* thermal ALD of PtSi on Si-terminated PtSi(011) (axes b < a < c) from Pt(MeCp)(CH3)3, then Si2H6, doses: 10 Pa for 2 s then 100 Pa for 10 s, with 5 s purges: a mean-field microkinetic model on rev-vdW-DF2 (worse than guessing on published processes) (remark: this model missed its lab check; growth from the precursor alone may be false; the model has no sink for the precursor's carbon, so any that stays limits growth; saturation is unsure, as dense layers rebuild the surface; no growth of PtSi, with solid SiC favoured; that may be false, as this functional puts deposition too far uphill) net Pt GPC at 100 °C 0.00 atoms/nm², net Si GPC at 100 °C 0.00 atoms/nm², net Pt GPC at 200 °C 0.00 atoms/nm², net Si GPC at 200 °C 0.00 atoms/nm²